Simulation summary

MgHf5N6 (space group C2/m) was studied in r²SCAN, where its absorptive part of the interband relative permittivity at 3 eV equals 1.3 and its absorptive part of the interband relative permittivity at 5 eV equals 3.6.

Ca2Mg3In (space group R-3m) was studied in r²SCAN, where its absorptive part of the interband relative permittivity at 0.5 eV equals 86, its absorptive part of the interband relative permittivity at 0.75 eV equals 52, its absorptive part of the interband relative permittivity at 1 eV equals 33, its absorptive part of the interband relative permittivity at 1.25 eV equals 21, its absorptive part of the interband relative permittivity at 1.5 eV equals 16 and its absorptive part of the interband relative permittivity at 2 eV equals 9.2.

NaMn3V4O12 (space group C2/m) was studied in r2SCAN+U, where its absorptive part of the interband relative permittivity at 0.5 eV equals 15, its absorptive part of the interband relative permittivity at 0.75 eV equals 9.1, its absorptive part of the interband relative permittivity at 1 eV equals 10, its absorptive part of the interband relative permittivity at 1.25 eV equals 9.0, its absorptive part of the interband relative permittivity at 1.5 eV equals 7.2 and its absorptive part of the interband relative permittivity at 2 eV equals 3.2.

Ir₂SiV (space group P4/mmm) was studied in r²SCAN, where its absorptive part of the interband relative permittivity at 3 eV equals 20 and its absorptive part of the interband relative permittivity at 5 eV equals 11.

Within r²SCAN, Ir₂PtRh₆ (space group C2/m) is found to have an absorptive part of the interband relative permittivity at 3 eV of 15 and an absorptive part of the interband relative permittivity at 5 eV of 3.9.

Mg (space group I4/mmm) was studied in r²SCAN, where its absorptive part of the interband relative permittivity at 3 eV equals 1.9 and its absorptive part of the interband relative permittivity at 5 eV equals 0.37.

Within r²SCAN, BaSr2Pd2 (space group P4/mbm) is found to have an absorptive part of the interband relative permittivity at 0.5 eV of 39, an absorptive part of the interband relative permittivity at 0.75 eV of 29, an absorptive part of the interband relative permittivity at 1 eV of 28, an absorptive part of the interband relative permittivity at 1.25 eV of 25, an absorptive part of the interband relative permittivity at 1.5 eV of 19 and an absorptive part of the interband relative permittivity at 2 eV of 15.

Within r²SCAN, MoRhW (space group I4mm) is found to have an absorptive part of the interband relative permittivity at 0.5 eV of 43, an absorptive part of the interband relative permittivity at 0.75 eV of 46, an absorptive part of the interband relative permittivity at 1 eV of 44, an absorptive part of the interband relative permittivity at 1.25 eV of 54, an absorptive part of the interband relative permittivity at 1.5 eV of 55 and an absorptive part of the interband relative permittivity at 2 eV of 35.